Simulation summary

r2SCAN predicts that a (211) slab of pyrochlore Er2Pt2O7 (remark: may be polar) has a γ_surf of 2.24 J/m2. r²SCAN+rVV10 gives a (010) slab of Ba3AuO4 in Pmma a γ_surf of 0.68 J/m2. r2SCAN gives a (0001) slab of CaBi4Si3O13 in P6_3 a γ_surf of 0.92 J/m2. r2SCAN predicts that the (10-10) surface of Cu18In9Ga8IrO36 in P-3m1 has a γ_surf of 0.66 J/m2. r2SCAN predicts that a (301) slab of Cu24Al7Sb in Imm2 has a γ_surf of 1.41 J/m2. r2SCAN predicts that a (001) slab of CaTa2O6 (calcium metatantalate) in Pnma has a γ_surf of 1.13 J/m2. r2SCAN predicts that the (111) surface of La3GaO in Pm-3m (remark: perhaps lowered by a distortion) has a γ_surf of 0.96 J/m2. r2SCAN predicts that a (010) slab of Tm2Pt in Pnma has a γ_surf of 1.24 J/m2. r2SCAN gives a (100) slab of Ca2Al6O11 in P4_2/mnm a γ_surf of 1.97 J/m2. r2SCAN gives a (001) slab of Pd2Cu12AgAu9 in P4mm a γ_surf of 0.91 J/m2. r2SCAN predicts that the (111) surface of W2Si in P42/mnm has a γ_surf of 2.44 J/m2. r2SCAN predicts that a (001) slab of NaSr4GaAs2Te3 in P2_1/c has a γ_surf of 0.39 J/m2. r²SCAN+rVV10 gives the (201) surface of KCaAgSnO4 in P21/c a γ_surf of 0.95 J/m2. r²SCAN+rVV10 gives a (102) slab of YScSe3 in Fddd a γ_surf of 0.73 J/m2. r²SCAN+rVV10 gives a (0001) slab of W6MoSi14N28 in R3 a γ_surf of 0.21 J/m2. r²SCAN+rVV10 gives a (0001) slab of ordered W0.5Mo0.5Te2 in P-6m2 a γ_surf of 0.19 J/m2. r²SCAN+rVV10 predicts that a (210) slab of K3SbSe3 in P2_13 has a γ_surf of 0.37 J/m2. r2SCAN predicts that a (0001) slab of ordered Sc2In0.5Ga0.5 in P-6m2 has a γ_surf of 1.32 J/m2. r2SCAN gives the (010) surface of CaB4O7 in Pmn21 a γ_surf of 0.95 J/m2. r²SCAN+U+rVV10 gives a (10-11) slab of LiCuO2 in R-3m a γ_surf of 1.46 J/m2. r²SCAN+rVV10 gives a (100) slab of LuCdAsSe in Pnma a γ_surf of 0.62 J/m2. r2SCAN predicts that a (410) slab of ZrSi (zirconium monosilicide) in Pnma has a γ_surf of 1.56 J/m2. r2SCAN gives a (101) slab of FeSn4 in P4/mmm a γ_surf of 0.65 J/m2. r2SCAN gives a (0001) slab of Ti2CBi2 in R-3m a γ_surf of 0.06 J/m2. r2SCAN gives a (02-21) slab of Ba4Y3F17 in R-3 a γ_surf of 0.61 J/m2. r²SCAN+rVV10 gives a (130) slab of P4S3I2 (tetraphosphorus trisulfide diiodide) in Pnma a γ_surf of 0.18 J/m2. r²SCAN+rVV10 gives the (20-1) surface of TiTaN3 in C2/m a γ_surf of 1.04 J/m2. r2SCAN gives a (211) slab of SrCaSiO4 (calcium strontium orthosilicate) in Pnma a γ_surf of 1.16 J/m2. r2SCAN gives a (310) slab of ScNi4Ge2 in P4_2/mnm (spin-paired calculation) a γ_surf of 1.78 J/m2. r²SCAN+rVV10 predicts that a (11-2) slab of GaAlSe3 in Cc has a γ_surf of 0.54 J/m2. r2SCAN gives a (01-11) slab of Na4Li3Ag2Mg3Te8 in P3m1 a γ_surf of 0.30 J/m2. r2SCAN gives a (010) slab of Fe3Al4N5 in C222 a γ_surf of 2.00 J/m2.